Crystal	System	Theory	Remark	n-type SBH difference between polarization states (away from minus toward the electrode) [eV]
polar orthorhombic Hf0.5Zr0.5O2(111) thin film (space group Pca2_1) with molybdenum (111) top and bottom electrodes shorted together	6 cation layers, ordered cation arrangement, mismatch taken up by straining the bcc Mo, abrupt interfaces, no domain walls, P = 0 taken at cubic fluorite	PBEsol on r²SCAN+rVV10 geometries	the same calculation in r2SCAN+rVV10 missed its lab check; the electrode is strained by up to 7.2%; includes any change in the interface's bonding	-0.25
polar tetragonal (P4mm) BaTiO3(001) slab between the (001) faces of two short-circuited gold electrodes	17 cation planes thick, ending in BaO, fcc Au strained to fit the film, abrupt single-domain model	TASK on r²SCAN+rVV10 geometries	the same calculation in r2SCAN+rVV10 missed its lab check; includes any change in the interface's bonding	0.54
Pd(111)/wz-GaN(0001)/Pd(111) heterostructure under short-circuit conditions	8 cation layers, fcc palladium pseudomorphic to the film, single ferroelectric domain, abrupt junctions	PBEsol on r²SCAN+rVV10 geometries	the same calculation in r2SCAN+rVV10 missed its lab check; includes any change in the interface's bonding	0.21
Cu(111)/wz-Al0.75Y0.25N(0001)/Cu(111) heterostructure under short-circuit conditions	MFM stack with abrupt interfaces, single-domain FE of 8 cation layers, lower-fraction cation in ordered zigzag chains, FCC copper strained to the FE lattice	PBEsol on r²SCAN+rVV10 geometries	the same calculation in r2SCAN+rVV10 missed its lab check; includes any change in the interface's bonding	-0.08